Simulation summary

1. cubic BeTe in #216, in shear on (111) along [-1-12], other stresses relaxed: r²SCAN interatomic distance of the most elongated Be-Te neighbor pair at 31.5% applied shear strain 2.801 Å